Computed values

Crystal, Symmetry, System, Functional, Remark, Result
CuAl2-type Ta2Ni, -, "(101) surface, 3.8 Å thin film", EAM (force field), -, γ_surf 2.30 J m⁻²
Sb2 Se2 Te1, -, "sheet, in-plane strain εxx = εyy = +1.5%", HSEsol, doubtful, VBM depth below vacuum 5.55 eV
GaAl3As3Bi, R3m, "Zn substituting for Ga, 1 in 4", r2SCAN, -, substitution energy 0.09 eV
α-silicon nitride, -, "Ce-for-Si substitution (site 1 of 2), on 1 of 12 sublattice sites", PBEsol, -, substitution energy 2.74 eV